Simulation summary

* single Zn adatom at an A step (with a square microfacet) of Co(0001): RPBE (remark: the same calculation in r2SCAN+rVV10 missed its lab check on metal adatoms) E<sub>ad</sub> at the lower side of the step edge (isolated-atom reference, negative = stable) -1.340 eV
* non-crystalline In-Ga oxide of metal composition In:Ga = 1:5, O atom (bonded to 1 In and 2 Ga; 3.36 Å from the defect) at interstitial H (charge -1; as a hydroxyl; nearest metals Ga at 2.3 Å, Ga at 2.8 Å, Ga at 2.8 Å, Ga at 2.8 Å and Ga at 3.2 Å): r2SCAN (remark: such values missed their lab check; a learned potential made the glass; the structure isn't a minimum in HSE06; metals trap two of the electrons, and in HSE06 such forms are almost never as stable as charge +1) C_Q (e²qQ/h) of ¹⁷O 4.58 MHz, EFG tensor asymmetry 0.47
* bulk AlAs (F-43m) in which 1.56% of the arsenic sites are occupied by sulfur (impurity density 3.4×10²⁰ cm⁻³), neutral dopants on a regular lattice, r2SCAN cell of the dopant-free crystal, SOC off: r2SCAN (remark: not checked against measurements) band velocity at the Fermi surface normalized to the undoped band's (corrected for the dopant array's band folding) 0.99, Bloch character of the unfolded band at the Fermi energy 96 %, contribution of sulfur orbitals to the band on the Fermi surface (FS) 2.4 %, host band weight on the substitution site before doping (at the Fermi surface) 0.7 %
* cubic boron monoarsenide (space group F-43m), As-site C at the 90° B-core Shockley partial, Burgers vector 1/6⟨112⟩, line along ⟨110⟩, glide plane (111), core structure: glide set, with the double-period reconstruction, one defect per 13.5 Å of line: r2SCAN nearest-neighbor distance of C at the dislocation core, charge state -1 1.67 angstrom, Löwdin charge on C at the dislocation core in charge state -1 -0.32 e, distance r from the core center, most stable site, charge state -1 5.3 angstrom, Voronoi excess volume, before segregation, of its most favourable core site at charge -1 -4.8 %